DFT results

r2SCAN meta-GGA predicts that the (0 0 1) surface plane of Zn8Pt2Mn (Immm) (film thickness 10.5 Å) (remark: not the ground state) has a surface energy of 1.54 J/m^2.
HSE06 hybrid DFT predicts that phenacite-type Ge3N4 has a unit-cell edge length a of 8.035 Å and a unit-cell edge length c of 3.079 Å. When it is measured, a = 8.038, c = 3.074 Å (β).
SCAN+rVV10 predicts that a gold dopant on a cobalt site in B2 FeCo (1 out of 16) (remark: doubtful: it includes the strain energy of another functional's geometry) has an energy of substitution of 1.02 eV.
mBEEF predicts that the (1 0 0) surface plane of ordered Cd0.25Hg0.5Zn0.25S (I-42m) (film thickness 14.3 Å) (remark: doubtful: it includes the strain energy of another functional's geometry) has a surface energy of 0.61 J/m^2.
DFT-LDA gives the (1 1 0) surface plane of Cs3BP2 (C2/c) (film thickness 13.2 Å) an IP of 2.19 eV.
HSE06 hybrid DFT predicts that a neutral Y-on-La antisite (site 1 of 2) in La2Y2Sc2O9 (Cm) (30-atom cell) has a calculated widest band gap in the vicinity of the Fermi level of 5.362 eV and a calculated ε(lowest unoccupied) − ε(highest occupied) of 5.362 eV.
DFT-LDA predicts that Sr2CaBN3 (P4/mmm) (remark: doubtful: it includes the strain energy of another functional's geometry) has a ΔEf of -1.24 eV atom⁻¹.
DFT (PBEsol) predicts that Al3Ag2Cu2 (P1) has a B0 of 115 GPa.